{"compound": "dried amorphous SiO2, with strained, exposed Si and 1.4 free OH per nm²", "system": "N atom (bonded to 2 C and Sn, and to Si of the surface; one of 2 alike) of intact adsorbed Sn(NMe2)4, coverage 0.69 per nm²", "method": "HSE06 ΔSCF on r²SCAN+rVV10 geometries", "remark": "not checked against measurements; one small patch, and a learned potential made the glass; the surface is metastable, as it has a lower form", "N 1s core-level shift (CLS) referenced to N with 2 C and one Sn as bonded neighbors in the isolated Sn(NMe2)4 molecule [eV]": 1.73}
{"compound": "HfO2", "space_group": "Pca21, no. 29", "system": "Y incorporated on the Hf sublattice adjacent to an O vacancy (Y_Hf–V_O), charge 0, spin 1/2, on the O site with 3 Hf at a mean 2.10 Å, about C1 symmetry, nucleus: O with 3 Hf at 2.07 to 2.16 Å and 1 Y at 3.01 Å, 4.76 Å from the atom with the most spin", "method": "DFT-HSE06", "remark": "the electron may be partly the host's own", "smallest-magnitude principal value of the ¹⁷O hyperfine tensor [MHz]": -6.99, "principal component of A(¹⁷O) with the second-largest magnitude [MHz]": -7.12, "¹⁷O HFC principal value A_ii (greatest in magnitude) [MHz]": -17.0, "core correction A_1c to the ¹⁷O Fermi-contact hyperfine coupling [MHz]": 2.42}